DFT results

monoclinic Hf₃Zr₂C₂ (space group Cm, No. 8)
functional: DFT (r2SCAN)
square root of the Fermi-surface average of v_F²: 2.20 10⁵ m/s
plasma frequency ω_p along a: 2.02 eV
unscreened plasma frequency along b: 2.08 eV
c-axis plasma energy ħω_p: 0.83 eV
intermediate-to-minimum plasma frequency ratio: 2.5

(320)-oriented orthorhombic MnSiN₂ surface (space group Pna2₁, No. 33)
functional: DFT (r2SCAN)
remark: may be polar
surface energy σ: 2.12 J/m2

(112̄6)-oriented rhombohedral Po₂Te₃ surface (space group R3̄m, No. 166)
functional: r2SCAN+rVV10
surface energy σ: 0.36 J/m2

cubic TaNiGa (space group F4̄3m, No. 216), element: Ni
functional: r2SCAN, harmonic
one-dimensional root-mean-square displacement of nickel at 298 K from r2SCAN: 0.059 Å

(100)-oriented cubic K₂TiTeO₆ surface (space group Fm3̄m, No. 225)
functional: DFT (r2SCAN)
ionization potential (IP): 4.63 eV

rhombohedral Ba₂Sr₂Bi₃SnO₁₂ (space group R3̄, No. 148)
functional: r2SCAN+rVV10
net magnetic moment μ: 0.00 Bohr magnetons per atom

tetragonal AgZnAuI₄ (space group I4̄, No. 82)
functional: DFT (r2SCAN)
net magnetic moment μ: 0.00 Bohr magnetons per atom

ZrIr (space group Cmcm)
functional: DFT (r2SCAN)
theoretical density: 12.86 g/cm^3
E_compound − E_competing phases: -124 meV per atom
E_coh: 7.38 eV/atom
density of states at the Fermi energy: 0.33 per eV per atom